Calculated properties

CdZn3Cl6Br2 (space group P3m1) by PBE+D3 (remark: doubtful: it includes the strain energy of another functional's geometry) → mixing enthalpy with respect to P3m1 Cd2Cl3Br and P3m1 Zn2Cl3Br 12.44 meV per atom